Calculated properties

clean Cu(111), reaction Hf(NMe2)4 → C8H23HfN4* + H* (by C-H scission; Hf(NMe2)4 = tetrakis(dimethylamido)hafnium) at a full inhibitor layer of butyl(dimethylamino)dimethylsilane (bound by SiMe2(nBu)(NMe2) → SiC8H20N* + ½ H2; 1.3 per nm²), less one molecule per cell,, cell footprint 1.48 nm² | r2SCAN+rVV10 | QTAIM charge of the reacting Cu atom at the transition state: 0.05 e | QTAIM charge of the reacting C atom at the transition state: 0.59 e | QTAIM charge of the reacting H atom at the transition state: -0.26 e